Formula; System; Functional; Remark; Vertical optical emission energy, defect to valence band, charge 0 before capture [eV]
C-type yttrium oxide; H(i) center, spin state with total moment 0 μB for defect charge +1 and 1 μB for defect charge 0; DD-r2SCAN; "one charge is never the lowest (negative U); the host also self-traps holes; such values missed their lab check"; 4.39